Simulation summary

| Formula | Symmetry | Case | Method | Result |
|---|---|---|---|---|
| Ca2IrO5 | Pnma, #62 | - | r2SCAN+rVV10 | formation energy from the elements -2.08 eV/atom |
| Ag2ZnSnSeS3 | Cm | (111) surface | r2SCAN meta-GGA | surface formation energy 0.44 J m-2 |